First-principles data

C at the symmetric [11̄00] tilt grain boundary with (112̄2) boundary plane in hcp Ru, solute at its minimum-energy site, area per solute 0.95 nm² by r2SCAN meta-GGA => shortest C-Ru distance from the solute 2.06 Å, Bader charge of the C solute -0.85 e, Voronoi volume of the C solute 8.6 Å³
solute C atom at the coincidence boundary between the (0001) faces of Ru and Ti, most stable site, one solute atom per 1.01 nm², matched at 16:13 surface cells, rotated by 13.9°, Ti strained by 2.2% and 2.2% by r2SCAN meta-GGA (remark: an idealized interface, with no sites tried inside the Ti; a lower, rearranged form isn't counted) => shortest C-Ru distance from the solute 2.04 Å, shortest C-Ti distance from the solute 2.17 Å, Voronoi volume of the C solute 10.1 Å³